Calculated properties

crystal, space group, system, functional, remark, result
LaIrSbO6, P312, "(11-20) surface, 10.6 Å film", DFT-PBEsol, -, density of states N(E) averaged over approximately E_F ± 0.2 eV 0.379 states/eV per atom; spin polarization P close to the Fermi level -61.10 %; maximum spin magnetic moment on a single atom 0.513 μ_B
Mg3ZnAl3Ge2, P-62m, -, DFT (LDA), -, density of states N(E) averaged over approximately E_F ± 0.2 eV 0.243 states/eV per atom
Nb11Mo, Cmmm, "(010) surface, 20.8 Å film", hybrid DFT (HSE06), -, density of states N(E) averaged over approximately E_F ± 0.2 eV 1.078 states/eV per atom
Pd8InGa2(001) surface, "Immm, orthorhombic", d_slab = 6.1 Å, hybrid DFT (HSE06), -, density of states N(E) averaged over approximately E_F ± 0.2 eV 0.293 states/eV per atom
NbCu2(11-20) surface, "P6/mmm, hexagonal", d_slab = 6.4 Å, optB86b-vdW, -, density of states N(E) averaged over approximately E_F ± 0.2 eV 0.868 states/eV per atom
Y2PdGe, P21/m, "(001) surface, 14.5 Å film", DFT-PBEsol, -, density of states N(E) averaged over approximately E_F ± 0.2 eV 0.446 states/eV per atom
TiRh3, -, "(111)-cut slab, thickness ~13 Å, Ir replacing the outermost Rh atoms", r2SCAN-L, -, density of states N(E) averaged over approximately E_F ± 0.2 eV 0.995 states/eV per atom
Y3MnAl3Si2(10-10) surface, "P-62m, hexagonal", d_slab = 17.7 Å, DFT (LDA), not the ground state, density of states N(E) averaged over approximately E_F ± 0.2 eV 0.670 states/eV per atom; spin polarization P close to the Fermi level -48.85 %; maximum spin magnetic moment on a single atom 2.252 μ_B
RuS, P4/nmm, "sheet, 1 layer", vdW-DF2, -, density of states N(E) averaged over approximately E_F ± 0.2 eV 0.325 states/eV per atom
ScRuNiSi2, I-4m2, "(100) surface, 5.8 Å film", DFT (r2SCAN), -, density of states N(E) averaged over approximately E_F ± 0.2 eV 0.572 states/eV per atom
VCo2Ga, Fm-3m, "(110) surface, 6.0 Å film", DFT (r2SCAN), doubtful, density of states N(E) averaged over approximately E_F ± 0.2 eV 0.641 states/eV per atom; spin polarization P close to the Fermi level -34.79 %; maximum spin magnetic moment on a single atom 1.419 μ_B
Sr3Ti2O6(101) surface, "I4/mmm, tetragonal", d_slab = 3.8 Å, DFT-PBEsol, -, density of states N(E) averaged over approximately E_F ± 0.2 eV 1.240 states/eV per atom
MgYPt2(110) surface, "Fm-3m, cubic", d_slab = 9.4 Å, hybrid DFT (HSE06), -, density of states N(E) averaged over approximately E_F ± 0.2 eV 0.381 states/eV per atom
Hf2N, "Pnnm, orthorhombic", -, r2SCAN+D3(BJ)+SOC, -, density of states N(E) averaged over approximately E_F ± 0.2 eV 0.390 states/eV per atom
AgMnSe2, "R3m, rhombohedral", -, DFT (r2SCAN), not the ground state, density of states N(E) averaged over approximately E_F ± 0.2 eV 0.369 states/eV per atom; average band velocity magnitude at E_F 3.664 10⁵ m/s; spin polarization P close to the Fermi level 99.92 %; maximum spin magnetic moment on a single atom 4.090 μ_B
MoCo8(001) surface, "I4/mmm, tetragonal", d_slab = 7.0 Å, BEEF-vdW, doubtful, density of states N(E) averaged over approximately E_F ± 0.2 eV 1.320 states/eV per atom; spin polarization P close to the Fermi level -57.33 %; maximum spin magnetic moment on a single atom 1.627 μ_B